First-principles data

Formula	System	Method	Remark	q_IAO(Al) in the ground state [e]
Al2O3 on GaN(0001)	Al atom (bonded to 4 O at 1.75 to 1.89 Å; 2.4 Å from the defect's centre; 2.2 Å into the amorphous Al2O3 from the interface at the Ga face (0001) of GaN) at an O vacancy with added H (charge +1; 0.7 Å into the amorphous Al2O3 from the interface at the Ga face (0001) of GaN) in a stack	HSE06 hybrid DFT	one small model of the interface; the glass has partly ordered	1.33
amorphous Al2O3 on cubic bixbyite In2O3(001)	Al atom (bonded to 4 O at 1.72 to 1.90 Å and 1 Cl at 2.43 Å; bonded to the added Cl; 0.8 Å into the amorphous Al2O3 from the interface) at an O vacancy with added Cl (charge +1; 2.1 Å into the amorphous Al2O3 from the interface) in a stack	HSE06 hybrid DFT	one small model of the interface; includes a wider rearrangement of the stack	1.23